With PBEsol, we obtain for the band of the Si-O stretch of OH bonded to Si (mixed with the motion of the slab's own bonds; one mode per cell) at the reacting site before the step O-MoCl4* + H2S → O-MoCl3(SH)* + HCl (earlier: MoCl5 binds at O-H and loses Cl as HCl) on α-cristobalite SiO2(101) surface with 4.9 single silanol groups per nm² (supercell cross-section 1.6 nm²) (remark: not checked against measurements) an infrared intensity (per cell, field normal to the surface) of 21 km/mol.